Computed values

We ran r²SCAN on monoclinic Cu₅NiAl₆ [P2/m, No. 10] and found that its mean distance from Cu to its 8 nearest neighbours is 2.554 Å.